First-principles data

compound; space group; method; result
ZrCuIn2; P4/mmm; TM; "electronic density of states near the Fermi level (within about 0.2 eV) 0.365 states/eV per atom; mean Fermi velocity ⟨v_F⟩ 5.910 10⁵ m/s"
Cs2SrOsO6; Fm-3m; r2SCAN+D3(BJ); CBM effective mass 0.86 m_e